When InGaAlN3 (space group Cm) is calculated with GGA-PBEsol, the formation enthalpy is -0.68 eV per atom. When a neutral vacancy on the aluminum sublattice (VAl) (site 4 of 4) in Al4HfZrC5 (space group No. 160) (33-atom cell, from the pure elements) is calculated with WC (remark: doubtful: it includes the strain energy of another functional's geometry), the formation energy is 5.83 eV. We ran GFN1-xTB (tight binding) on ordered Ga0.8Al0.2P0.4As0.6 (space group No. 8) and found that its VRH shear modulus G is 32.57 GPa, its Hill-averaged Young's modulus is 82.78 GPa, its highest zone-center phonon frequency of the computed cell is 378.3 cm⁻¹, its Poisson's ratio ν_H in the Hill approximation is 0.271, its calculated Vickers hardness (empirical relation) is 4.918 GPa and its longitudinal wave speed c_L in a polycrystal is 4.914 km s⁻¹. We ran HSE on the (110) surface of tetragonal zircon BiVO4 (space group I41/amd) (7.7 Å film) and found that its computed E_g^dir is 3.430 eV. When the (100) surface of ordered Si0.5Ge0.5 (space group No. 53) (6.0 Å film, hydrogen-capped) is calculated with PET-OMAD-S (machine-learned potential), the γ (relative to bulk and molecular H2) is 0.224 J/m2. When the (111) surface of Cs2SnCl6 (space group No. 225) (17.3 Å film) is calculated with revPBE, the electron affinity is 3.92 eV. When a sheet of InSbSTe2 (space group R3m) (1 layer) is calculated with HSE06@PBE, the computed electronic band gap is 0.91 eV. When the (100) surface of Sc2In2AlN5 (space group C2/m) (9.1 Å film) is calculated with GGA-PBE, the computed electronic band gap is 0.00 eV.